GGA-PBEsol gives strontium palladium platinum arsenide (SrPdPtAs2) (P4/nmm) a lattice constant a of 4.418 Å, a c-axis lattice parameter of 10.01 Å, a crystallographic density D_x of 9.161 g cm⁻³, a mean NN distance of 2.673 Å and a closest atom–atom distance of 2.473 Å.